1. monoclinic zirconium(IV) oxide, Ge<sub>Zr</sub>–Cl<sub>O</sub> complex, charge 0, spin 1/2, on the O site with 3 Zr at a mean 2.09 Å, about C1 symmetry, nucleus: O with 3 Zr at 2.11 to 2.19 Å, 2.49 Å from the atom with the most spin: DD-PBE0 on HSE06 geometries (remark: this charge is never the stable one) ¹⁷O isotropic hyperfine coupling constant -31.2 MHz, ¹⁷O dipolar hyperfine coupling T (A∥ = a<sub>iso</sub> + 2T) -5.88 MHz, oxygen-17 quadrupole coupling constant (QCC) -0.38 MHz, atomic spin population (Voronoi partitioning) 0.050 electrons
2. adsorbate-free monoclinic HfO<sub>2</sub>(001) surface, ordered monolayer of the carboxylic acid C7H5F9O2 (R-COOH → RCOO* + H*, R = 1H,1H,2H,2H-perfluorohexyl, H* on a surface anion), areal density 2.53 nm⁻², 2-molecule supercell: rev-vdW-DF2 (remark: not checked against measurements; the surface may rebuild to a lower form; includes a rearrangement of the surface) reaction energy per molecule relative to the uncoated surface and gas-phase molecules (negative = favorable) -3.09 eV, reaction energy per unit area relative to the uncoated surface and gas-phase molecules (negative = favorable) -7.8 eV/nm²
3. (110) surface of molybdenum, initially bare, with 1.2 hydrogen atoms added per square nanometer, recoil ejection of Mo from the surface, surface-normal outward recoil, Mo with 10 Mo-Mo / 1 Mo-H bonds to the surface, 1.11 Å below the topmost atom, lateral cell 0.84 nm², 0 K: RPBE on r2SCAN geometries (remark: the same calculation in r2SCAN missed its lab check on differences between elements' cohesive energies) neutral Mo removal energy at frozen geometry 7.11 eV
4. intermediate in the gas-phase exchange of ligands between TiHF<sub>3</sub> and AlH<sub>3</sub> to give TiH<sub>2</sub>F<sub>2</sub> and AlH<sub>2</sub>F, 2S+1 = 1, both reactant-side and product-side bonds present: ωB97M-V//ωB97X-D3(BJ) (remark: not checked against measurements) enthalpy change from the free reactants at 298 K -108.4 kJ/mol
5. β-Ga2O3 [C2/m], Be on Ga's site next to Li on Ga's site, charge -2, spin 1/2, on the Ga site with 4 O at a mean 1.84 Å and the Ga site with 6 O at a mean 2.00 Å, about C1 symmetry, nucleus: Ga with 4 O at 1.81 to 1.86 Å, 3.37 Å from the atom with the most spin: PBEsol on HSE06 geometries (remark: the isotropic part lacks core polarization) Fermi contact term for ⁶⁹Ga -12.0 MHz, ⁶⁹Ga anisotropic hyperfine parameter b (A∥ = a + 2b) 0.55 MHz
6. AuAl2 [Fm-3m], dissolved Ag, rich limits set by the pure elements or spontaneous vacancies, ignoring other compounds: r²SCAN (remark: this method missed its lab check) equilibrium activation energy for diffusion by the Al vacancy mechanism, relative to its most stable site (Au-rich limit) 2.12 eV, activation energy for Al-vacancy-mediated diffusion at equilibrium under Al-rich conditions, referenced to the most stable site 4.00 eV
7. substitutional nitrogen (N_O) near the interface in an amorphous HfO<sub>2</sub>-on-InGa<sub>3</sub>Zn<sub>2</sub>O<sub>8</sub> stack, both layers amorphous, 5.5 Å from interface 1 in a-HfO<sub>2</sub>, coordinated by 4 Hf: HSE06 (remark: one site in one model; shallow levels aren't counted; includes a wider rearrangement of the stack; a more oxidized form may be more stable) lowest-formation-energy charge state with the Fermi level at the valence band edge of amorphous InGa<sub>3</sub>Zn<sub>2</sub>O<sub>8</sub> 5 e, thermodynamically stable charge state for E<sub>F</sub> at the a-InGa<sub>3</sub>Zn<sub>2</sub>O<sub>8</sub> CBM -1 e
8. W in place of Al at the RuAl(110) / TiN(111) (N-terminated) coincidence interface, one solute per 1.64 nm² of interface, lattice-matched at 13:21 surface cells with a 11.3° twist, mismatch strain of 1.7% and -1.2% taken up by TiN: r²SCAN (remark: not checked against measurements; an idealized interface, with no sites tried inside the TiN; the host has moments that may be an artifact) substitutional-solute segregation energy to the RuAl fracture surface from bulk RuAl (negative for favorable segregation) -0.05 eV
9. Ru(0001) fully covered with fcc-site H, surface Ru atom (bonded to H and 12 Ru; 2.1 Å below the adsorbate-free surface's top heavy atom; one of 3 alike) beside intact adsorbed SiH3(NEt2), adsorbed at a surface density of 0.99 × 10¹⁴ per cm²: r2SCAN ΔSCF on r2SCAN+rVV10 geometries (remark: its lab check passed, but had no case like this) BE(Ru 3d5/2) relative to the Fermi edge with single-line experimental calibration 280.05 eV, E<sub>B</sub>(Ru 3d5/2) − E<sub>B</sub>(substrate Ru 3d5/2) 0.05 eV, initial-state contribution to the Ru 3d5/2 core-level shift relative to the substrate peak 0.08 eV, final-state relaxation term in BE(Ru 3d5/2) − BE(substrate Ru 3d5/2) -0.03 eV
10. a Ge vacancy near the interface of SiO2 on Ge(001), 0.8 Å into the Ge from interface 1, at a site bonded to 2 Ge + 2 O: HSE06 (remark: one site in one model) net spin magnetic moment in charge state 0 0.00 μB, smallest O-Ge spacing across the vacancy for defect charge 0 1.86 Å
11. Si substituting for Al at the coincidence interface of Al-terminated θ-CuAl2(001) with Ti(0001), one solute atom per 1.08 nm², with Ti strained 0.1% and -3.6% to fit a 3:15 surface-cell match at 15° rotation: r²SCAN (remark: this method missed its lab check; an idealized interface, with no sites tried inside the Ti; the partner has distorted; may depend strongly on the coverage; the host has moments that may be an artifact; the interface was relaxed in a higher electronic state; the fracture surfaces are metastable; the conductor would break within itself first) Δ(2γ_int) per solute atom in the Rice-Wang model, solute on the CuAl<sub>2</sub> fracture surface (negative = embrittling) 0.54 eV, change in interfacial work of separation ΔW<sub>sep</sub> per area, solute on the CuAl<sub>2</sub> side after fracture 0.08 J m-2
12. amorphous indium zinc oxide with an atomic In:Zn ratio of 5:1, O atom (of those within 4 Å) whose 1s level changes most at an O vacancy holding one H (charge +1): HSE06 ΔSCF on r2SCAN geometries (remark: not checked against measurements; a learned potential made the glass; without the cell's charged background, about 0.2 eV higher per unit of positive charge; some sites include a lasting rearrangement of the glass) mean shift in O 1s core-electron binding energy (ΔCEBE) across 21 sites, measured from the oxygen average in the defect-free film 0.19 eV, E<sub>b</sub>(O 1s, lowest of 21 sites) − E<sub>b</sub>(O 1s, defect-free film mean) -0.30 eV, shift in O 1s core-electron binding energy (ΔCEBE) from the O average of the film without defects, maximum of 21 sites 0.73 eV, O 1s core-level binding energy shift relative to the O average in the defect-free film, averaged over the 8 sites bonded to 3 In and 1 Zn 0.36 eV, avg. ΔBE(O 1s) (9 sites bonded to 4 In, vs. mean O BE of the defect-free film) 0.06 eV
13. α-cristobalite SiO2(101) with 4.9 single silanols per nm², band of the C-C stretch of CH3 bonded to C (mixed with the rock of CH3 bonded to C; the higher in wavenumber of 2 such; 3 modes per cell) at the reacting site after the step O-H* + Hf(OiPr)4 → O-Hf(OiPr)3* + iPrOH, 1.6 nm² cell: r2SCAN+rVV10 (remark: such values missed their lab check in r2SCAN+rVV10; the product may have lower forms) lowest harmonic frequency in the band 1147 cm-1, maximum harmonic wavenumber among the band's modes 1156 cm-1
14. gaseous allyl, name: allyl radical: binary-encounter-Bethe (BEB) theory on G0W0 levels//ωB97X-D3(BJ) (remark: not checked against measurements) total electron impact ionisation cross-section at 10 eV 0.203 Å², total electron impact ionisation cross-section at 12 eV 0.500 Å², total electron impact ionisation cross-section at 15 eV 1.27 Å², total electron impact ionisation cross-section at 20 eV 3.00 Å², total electron impact ionisation cross-section at 30 eV 5.62 Å², total electron impact ionisation cross-section at 50 eV 7.70 Å²
15. the second transition state in the aqueous cleavage of the Si-N bond of Si(NH2)(OH)2-N(SiH3)2 (a cluster model of silicon nitride) by two HF, 3 further explicit waters, etchant at 1 mol/L, its parts already together, associative path; at this point: Si-F forms and H transfer: B3LYP-D4/C-PCM silicon–nitrogen separation along the bond to the leaving group 1.788 Å, modulus of the imaginary frequency ω<sub>i</sub> 190 cm-1, silicon–fluorine separation along the forming bond 2.259 Å, attack angle relative to the bond to the leaving group 170 deg
16. amorphous indium gallium oxide with an atomic In:Ga ratio of 1:2, In atom (bonded to 5 O; 3.80 Å from the defect) at interstitial H (charge -1; as H on metal; nearest metals Ga at 1.5 Å, Ga at 2.8 Å, Ga at 3.0 Å, Ga at 3.3 Å and In at 3.4 Å): r²SCAN (remark: such values missed their lab check, which had only other elements; a learned potential made the glass; usually not the lowest form at this charge) ¹¹⁵In C_Q -242 MHz, quadrupolar asymmetry 0.44